Computed values

VMoF$_6$ (vanadium molybdenum fluoride) (#148), +2.25% uniaxial deformation along [11$\bar{2}$0] by HISS → lowest ω$_{opt}$(Γ) (< 0 if imaginary) 84.35 1/cm
In3Ga2Al2P7 (R3m) by r2SCAN meta-GGA → lattice parameter a 3.995 Å, lattice constant c 68.73 Å, mass density 3.958 g/cm^3, ⟨d$_{NN}$⟩ 2.401 Å
Cu$_3$Ge (copper germanide) (#139) by HSE06 hybrid DFT → D(E) averaged from about 0.2 eV below to about 0.2 eV above E$_F$ 0.201 states/eV per atom, mean magnitude of the group velocity on the Fermi surface 10.58 10⁵ m/s
Ca3Zn2Ga (P4/mmm) by optB88-vdW+U+SOC → D(E) averaged from about 0.4 eV below to about 0.4 eV above E$_F$ 0.592 states/eV per atom